Pb2ZrTiO6 in Amm2
functional: GGA-PBE
unit cell dimension a: 4.027 angstrom
length of lattice vector b: 8.028 angstrom
mass density: 7.515 g/cc
mean NN distance: 2.039 angstrom

Pb2ZrNbO6 in R3m
functional: MACE-MPA-0 (machine-learned potential)
elastic stiffness constant C44: 21.50 GPa
Poisson's ratio (Hill): 0.364
isotropic aggregate VP: 4.512 km/s
shear sound speed (polycrystalline): 2.083 km/s
θD from the mean sound velocity: 284.4 K

Nb3VC2 in P3m1
functional: r2SCAN+D3(BJ)
atomic volume: 13.2 Å³ per atom

CsRbMnHgF6 in P4/nmm
functional: PBE+U
total magnetic moment per atom: 0.50 Bohr magnetons per atom

LiInB2Si2 in P-3m1, at 3 GPa
functional: r2SCAN+D4
DOS within ~0.2 eV of EF: 0.211 states/eV per atom

GeSi11 in P-4m2, +2.4% biaxial strain in the (001) plane
functional: LDA
strain energy: 11.95 meV atom⁻¹
average of the two in-plane principal stresses (tension taken as positive): 3.923 GPa

Y2BiO2 in I4/mmm
functional: PET-OMAD-S (machine-learned potential)
remark: without LO-TO splitting
top zone-centre optical mode: 532 1/cm

molybdenum sulfoselenide (MoSeS) in P-3m1, -1.5% uniaxial strain along [11-20], other dimensions held
functional: HSE06@PBE
calculated direct band gap: 1.285 eV